[HSE06] (100) stannite Cu2CdSiTe4 surface [I-42m, No. 121], 9.1 Å film (remark: doubtful: the cells may differ in a second way, such as a distortion that only some of them made, so their differences needn't come from the stated change): computed smallest direct gap = 1.194 eV
[r2SCAN] (11-20) C1 S1 Sc1 Y1 surface [R3m, No. 160], 8.9 Å film: computed smallest direct gap = 0.464 eV
[sX-LDA] Pt2S3Se [P21/m], sheet, 2 layers: computed smallest direct gap = 1.445 eV
[HISS] (100) Cd1 Hg2 S1 Se2 surface [Cmc2_1, No. 36], 12.8 Å film: computed smallest direct gap = 1.858 eV
[HSE06] Bi2 K1 O4 Rb1 [C2, No. 5]: computed smallest direct gap = 3.049 eV
[HSEsol] WMo3Se4Te4 [Cm], sheet, 3 layers: computed smallest direct gap = 0.643 eV
[HSE06] (010) Ag1 Se3 Sr1 Y1 surface [P2_1/m, No. 11], 8.2 Å film: computed smallest direct gap = 2.615 eV
[HSE06+D3] Ga1 In1 S2 [Cm, No. 8], 2D sheet, 1 layer: computed smallest direct gap = 3.362 eV
[r2SCAN] (010) C1 Li1 N1 surface [Pnma, No. 62], 9.1 Å film: computed smallest direct gap = 6.237 eV
[HSE06] (100) Mg2 Se5 Zn3 surface [I-4m2, No. 119], 4.1 Å film: computed smallest direct gap = 3.569 eV
[GW (G0W0@r2SCAN)] AgTaO3 [P4/mbm], (100) surface, 8.3 Å film: computed smallest direct gap = 4.395 eV
[BLYP] (001) Au1 Cs1 Se3 surface [C2/c, No. 15], 10.6 Å film: computed smallest direct gap = 1.706 eV